DFT results

O4SnZr [No. 7]; GGA-PBEsol; hole mass (harmonic mean over directions) 2.332 m_e
O5Ta2 [No. 8], +3% uniaxial strain along [001]; GGA-PBEsol; hole mass (harmonic mean over directions) 2.323 m_e
CaH8Mg3 [No. 71], at 1.5 GPa; PBE+D3(BJ); hole mass (harmonic mean over directions) 0.803 m_e
Ba3SeTe2 [No. 187]; GGA-PBE; hole mass (harmonic mean over directions) 0.451 m_e; shear modulus (Hill average) 15.78 GPa; Young's modulus (Hill average) 40.20 GPa; elastic constant C11 46.80 GPa; elastic constant C12 20.30 GPa
3C-CSi [No. 216]; PBE+D3(BJ); hole mass (harmonic mean over directions) 0.496 m_e [experiment: hole mass = 0.45 m_e (3C)]
SnSi2O6 [C2]; revTPSS (remark: doubtful); hole mass (harmonic mean over directions) 2.893 m_e
Ba2BiSbO6 [Fm-3m], +1.2% biaxial strain in the (001) plane; PBEsol+D3; hole mass (harmonic mean over directions) 0.679 m_e; energy relative to the unstrained cell 4.302 meV/atom; mean in-plane stress, positive in tension 3.486 GPa
tetragonal perovskite BaO3Ti, at 5 GPa; GGA-PBE (remark: doubtful); hole mass (harmonic mean over directions) 1.162 m_e
AlGa3Sb4 [No. 25], +0.75% uniaxial strain along [010]; mBJ; hole mass (harmonic mean over directions) 0.160 m_e
AlAsGaP [No. 8], +3% uniaxial strain along [100]; r²SCAN; hole mass (harmonic mean over directions) 0.255 m_e; energy relative to the unstrained cell 7.755 meV/atom; uniaxial stress, positive in tension 3.846 GPa
CO4Ti [No. 186]; GGA-PBE (remark: doubtful); hole mass (harmonic mean over directions) 1.726 m_e
baddeleyite-type HfO2, -1% biaxial strain in the (010) plane; LDA (remark: doubtful); hole mass (harmonic mean over directions) 3.323 m_e
Al2LaO6Y [No. 155], -3% biaxial strain in the (10-10) plane; GGA-PBE (remark: doubtful: the cells may differ in a second way, such as a distortion that only some of them made, so their differences needn't come from the stated change); hole mass (harmonic mean over directions) 0.964 m_e
AlGaP2 [No. 156], -2% biaxial strain in the (0001) plane; PBE+D4; hole mass (harmonic mean over directions) 0.322 m_e
Al2InP3 [No. 156]; GGA-PBE; hole mass (harmonic mean over directions) 0.307 m_e; shear modulus (Hill average) 41.09 GPa; Young's modulus (Hill average) 104.0 GPa; elastic constant C11 135.5 GPa; elastic constant C12 46.21 GPa
Cd2GeO6Sn [No. 146], -1% biaxial strain in the (0001) plane; GGA-PBE; hole mass (harmonic mean over directions) 1.921 m_e; energy relative to the unstrained cell 2.695 meV/atom; mean in-plane stress, positive in tension -3.475 GPa